r2SCAN+rVV10 run on BaSrPt [R3m] finished: calculated band gap Eg = 0.00 eV
HSE06 run on Zn5SbO7F [Imm2] finished: magnetic moment = 0.00 μ_B/atom
HSE06+D3 run on TlIn3O3(OH)5F [Cm] finished: volume per atom = 10.1 Å3/atom
r2SCAN+rVV10 run on Li4Au [I4/m] finished: bulk modulus K = 31 GPa
r2SCAN+rVV10 run on Nb3V2Te4 [Cm] finished: maximum magnetic moment on an individual atom = 1.63 Bohr magnetons, Js = 0.00 T, min(E_non-FM) − EFM = -17 meV per magnetic atom
r2SCAN run on Fe2BeAl3 [Fd-3m] finished: formation energy per atom = -0.20 eV per atom
derived from HSE06, and from the study of doping limits (r2SCAN+rVV10, against HSE06's band edges) run on CsRb2Ag3Sb2 [R-3m] finished: doping-limit window width = 2.28 eV
r2SCAN run on La2Ce4O11 [C2/m], (101) slab, on: anion finished: adsorption energy of atomic hydrogen on a surface anion = -1.01 eV
HSE06 run on Bi2Cr5O18 [C2] finished: calculated band gap Eg = 2.76 eV
r2SCAN+rVV10 run on InSbTe3 [Pnma] finished: surface area fraction of the dominant form on the equilibrium crystal shape = 50 %, elongation of the equilibrium crystal habit = 1.27
r2SCAN+rVV10 run on In [P4_132] finished: theoretical density = 7.23 g/cc, energy relative to competing phases = 28 meV atom⁻¹, cohesive energy (E_coh) = 2.62 eV per atom, electronic density of states at the Fermi level N(EF) = 0.38 per eV per atom [experiment: In (I4/mmm): cohesive energy = 244 kJ/mol, or 2.53 eV per atom (enthalpy of atomization); In (tetragonal, I4/mmm): density = 7.29 g/cm³ (calculated from X-ray cell)]
r2SCAN+rVV10 run on Pt2Ga2Al [P-3m1] finished: formation energy per atom = -0.78 eV per atom
r2SCAN+rVV10 run on CsTi15AlSn4Bi4 [Amm2] (remark: the magnetic order is undecided) finished: maximum magnetic moment on an individual atom = 0.67 Bohr magnetons, Js = 0.03 T, unsigned degree of spin polarisation at EF = 21 %
r2SCAN+U run on CuB2O4 [I-4], (123) slab (remark: may be polar) finished: surface formation energy = 1.10 J m⁻²
r2SCAN run on W2RuN [P-6m2], (10-10) slab finished: surface formation energy = 3.16 J m⁻²
r2SCAN run on HfTi2ZnGa6Al2 [Pmmm] finished: modulus of rigidity (G) = 54 GPa, E = 140 GPa